Simulation summary

amorphous-phase InGaZnO$_{4}$, Zn atom (bonded to 4 O; 3.58 Å from the defect) at an O vacancy (charge +2; the missing O was bonded to 1 In, 1 Ga and 2 Zn; nearest metals Ga at 2.0 Å, Zn at 2.1 Å, Zn at 2.2 Å, In at 2.4 Å and Ga at 3.5 Å) by LAK on r2SCAN geometries (remark: such values missed their lab check; a learned potential made the glass) → zinc-67 quadrupolar coupling C_Q 34.1 MHz